Calculated properties

At the BEEF-vdW level, CuAgCdGeS$_{3}$Se [P1] shows an enthalpy of mixing ΔH$_{mix}$ from the Cm end members Ag$_{2}$CdGeS$_{3}$Se and Cu$_{2}$CdGeS$_{3}$Se of 1.871 meV per atom.